MACE-MPA-0 (machine-learned potential) predicts that Nb2S5 (niobium sulfide) (space group C2/m) has a formation enthalpy of -0.59 eV per atom. GGA-PBE predicts that Ti2NiSi6 (titanium nickel silicide) (space group Immm) has a formation enthalpy of -0.28 eV per atom. GGA-PBE predicts that CoMnNiS4 (space group Imma) has a formation enthalpy of -0.53 eV per atom. PET-OMAD-S+D3(BJ) (machine-learned potential) predicts that Ga4Te2SeS (space group P3m1) has a formation enthalpy of -0.39 eV per atom. SevenNet-0 (machine-learned potential) predicts that As4Ge3 (space group P6_3) has a formation enthalpy of 0.13 eV per atom. GGA-PBEsol gives Mg3Zn5O8 (magnesium zinc oxide) (space group Pm) (remark: doubtful: it includes the strain energy of another functional's geometry) a formation enthalpy of -1.95 eV per atom. GGA-PBEsol predicts that HfW2NbC4 (hafnium tungsten niobium carbide) (space group Pmm2) has a formation enthalpy of -0.16 eV per atom. GGA-PBEsol gives Mg2Cd4BeSe7 (space group R3m) a formation enthalpy of -0.73 eV per atom. PET-OMat-S (machine-learned potential) gives Pb3STe2 (space group Cmcm) a formation enthalpy of -0.42 eV per atom. PET-OMAD-S (machine-learned potential) predicts that GeSi9 (space group R3m) has a formation enthalpy of 0.00 eV per atom. GGA-PBEsol gives CrRe2O9 (chromium rhenium oxide) (space group P4/mmm) a formation enthalpy of -1.57 eV per atom. GGA-PBE predicts that V9Co2As4 (vanadium cobalt arsenide) (space group P4/mbm) has a formation enthalpy of -0.25 eV per atom. PET-OMat-S (machine-learned potential) predicts that MnCoB2 (manganese cobalt boride) (space group Amm2) has a formation enthalpy of -0.40 eV per atom. r²SCAN predicts that CsAuAgCl3 (cesium gold silver chloride) (space group Ama2) has a formation enthalpy of -1.03 eV per atom. PET-MAD-S 1.6 (machine-learned potential) predicts that GeSi3Ti2V2 (space group Pmm2) has a formation enthalpy of -0.36 eV per atom. GGA-PBE predicts that Cr2PI (space group Pmn21) has a formation enthalpy of 0.00 eV per atom.